Q: What does r2SCAN+rVV10 give for a film of orthorhombic Nb3B4(101) on cubic LaPb3(110)?
A: The separation work is 2.52 J/m2, the shortest interatomic distance across the interface is 2.63 Å and the contact potential difference V_CPD is 0.686 eV.